Simulation summary

Compound; System; Method; Remark; Result
Li_Ta in a-Ta40W35Si25; unweighted average over sites; RPBE on r2SCAN geometries; "not checked against measurements; a learned potential made the glass; only 2 sites gave a value; sites were chosen for an easy hop of the host's atom"; "binding energy to a neighbouring Ta vacancy (positive if they attract) 0.19 eV; barrier to hop into a neighbouring Ta vacancy 0.18 eV; activation energy of the vacancy hop relative to Ta's own (barrier difference less binding) -0.84 eV"
wurtzite Zn0.67Mg0.33O with Sc on 8.33% of the cation sites and compensating vacancies on 4.17% of the cation sites; stress-free, one quasi-random Zn26Mg16Sc4O48 cell, uniform polarization reversal through the layered hexagonal structure; HSE06 on r2SCAN+rVV10 geometries; not checked against measurements; switching barrier 16.6 meV per formula unit